First-principles data

r2SCAN with spin–orbit coupling gives Na2GaRhO4 (P2/m, no. 10) a valence spin splitting of 0.00 meV, a valence spin splitting coefficient α of 0.00 eV Å, a conduction spin splitting of 0.00 meV and a conduction spin splitting coefficient α of 0.00 eV Å. r2SCAN with spin–orbit coupling predicts that Bi2GeO5 (Pnma, no. 62) has a valence spin splitting of 0.00 meV, a valence spin splitting coefficient α of 0.00 eV Å, a conduction spin splitting of 0.00 meV and a conduction spin splitting coefficient α of 0.00 eV Å. r2SCAN with spin–orbit coupling gives TlCaTeI (R3m, no. 160) a valence spin splitting of 24 meV, a valence spin splitting coefficient α of 0.43 eV Å and a conduction spin splitting of 500 meV. r2SCAN with spin–orbit coupling gives Ca2InAlO5 (Cmc21, no. 36) a valence spin splitting of 2 meV and a conduction spin splitting of 0.00 meV.